Simulation summary

r²SCAN+U run on Cs3VMo2(SO4)6 (#12) finished: net spin moment = 0.00 μB/atom
r2SCAN meta-GGA run on ZrPH (#129) finished: net spin moment = 0.00 μB/atom
DFT (PBEsol) run on Zr2PbB2 (P-6m2) finished: net spin moment = 0.00 μB/atom
r2SCAN meta-GGA run on Ti2TcNi2Ga (#164) finished: net spin moment = 0.00 μB/atom
r2SCAN meta-GGA run on Hf8Ti24CuC20S16 (#156) finished: net spin moment = 0.00 μB/atom
r²SCAN+U+rVV10 run on NiCr2O7 (#148) (remark: the magnetic order is undecided) finished: net spin moment = 0.20 μB/atom
r2SCAN meta-GGA run on K3BaSc4AsSe7 (#8) finished: net spin moment = 0.00 μB/atom
r2SCAN meta-GGA run on Sr5NiPt2Zn2 (#63) finished: net spin moment = 0.00 μB/atom